optB88-vdW//r2SCAN+rVV10 gives an inhibitor layer of FC6H4NH2 (bound by FC6H4NH2 → C6H5NF* + ½ H2) on bare Cu(111) (1.48 nm² cell) (remark: r2SCAN+rVV10 missed its lab check on layers' densities and losses; the full layer is unfavourable at 200 °C and 100 Pa) a reaction energy per added molecule from 4.7 to 5.4 per nm² of -0.08 eV and a reaction energy per added molecule from 5.4 to 6.1 per nm² of 4.67 eV.